Calculated properties

Task: estimate the HSE06+D3(BJ) result for a neutral vacancy on the sulfur sublattice (site 2 of 4) in Mo2S6W [Cm] (36 atoms/cell).
Answer: theoretical widest band gap in the vicinity of the Fermi level 0.974 eV and theoretical E_LUMO − E_HOMO 0.974 eV

Q: What does DFT (LDA) give for the (110) facet of AgLa2OP2 [C2/m] (film 12.1 angstroms in thickness) (remark: doubtful: it includes the strain energy of another functional's geometry)?
A: The E_surf is 1.27 J m⁻².

Q: What does DFT-r2SCAN give for Al2HfSc9 [P4/mmm]?
A: The near-Fermi-level density of states (DOS, window half-width ≈ 0.4 eV) is 1.234 states/eV per atom.

Task: estimate the EV93 result for the (001) facet of Ag6Au2Mn [C2/m] (film 12.1 angstroms in thickness).
Answer: near-Fermi-level density of states (DOS, window half-width ≈ 0.2 eV) 0.359 states/eV per atom and maximum local spin moment 4.070 μB

Q: What does SevenNet-l3i5 (machine-learned potential) give for O6TaTi2 [P4_2/mnm]?
A: The bulk modulus B_0 is 210 GPa.

Q: What does DFT-PBEsol give for the (100) facet of GeIn4S3 [Pmmn] (film 13.9 angstroms in thickness)?
A: The E_surf is 0.33 J m⁻².

Q: What does optB88-vdW give for the (100) surface of In3AsSb2 [C2/m] (9.1 Å film)?
A: The near-Fermi-level density of states (DOS, window half-width ≈ 0.2 eV) is 0.428 states/eV per atom.

Task: estimate the DFT-PBEsol result for the (100) facet of CaGa2Ru [Pnma] (film 3.7 angstroms in thickness).
Answer: work function φ 3.82 eV

Q: What does DFT-HSE06 give for IrTiZr [C2/m]?
A: The near-Fermi-level density of states (DOS, window half-width ≈ 0.4 eV) is 0.549 states/eV per atom.

Q: What does AM05 give for a substitutional tin atom (6-fold site) in α-boron [R-3m] (1/48 substitution)?
A: The theoretical widest band gap in the vicinity of the Fermi level is 0.940 eV and the theoretical E_LUMO − E_HOMO is 0.000 eV.
When undoped B (phase not stated) is measured, the band gap is 1.55 eV (298 K).

Task: estimate the HISS+SOC result for the (110) facet of tantalum nitride [I4_1md] (film 9.2 angstroms in thickness).
Answer: theoretical E_g (direct) 0.956 eV

Q: What does rev-vdW-DF2 give for MoPt2 [Immm] (remark: doubtful: it includes the strain energy of another functional's geometry)?
A: The formation energy from the elements is -0.38 eV atom⁻¹.